First-principles data

AgNi2AuO4 in P-6m2; r2SCAN+U; real part of the dielectric function at 633 nm: 2.2; optical dielectric constant (imaginary part, 633 nm): 4.8
ZrFeRh4Zn2 in P4/mmm; r2SCAN meta-GGA; bulk modulus: 199 GPa
tetragonal CaLaMg₂ in #123; r2SCAN meta-GGA; unscreened Drude plasma energy: 3.41 eV; smallest principal value of unscreened ħω_p: 2.95 eV; position of the lowest plasmon resonance: 10.11 eV; −ε_1/ε_2 at 633 nm: 0.54; solar absorptance of an opaque sample: 38 %; daylight transmittance of a 10 nm film: 32 %
PdCuAuIn in Pmmm; r2SCAN meta-GGA (remark: metallic, and in good metals electrons carry most of the heat); electronic heat conductivity λ_e at 300 K by the Wiedemann–Franz–Lorenz law: 79 W m-1 K-1; Pugh ratio (K/G): 3.99; longitudinal elastic wave velocity (v_l): 3.90 km/s; speed of sound (transverse waves): 1.69 km/s; mean sound velocity v_m: 1.91 km/s; Debye temperature T_D: 226 K; minimum lattice thermal conductivity: 0.64 W m-1 K-1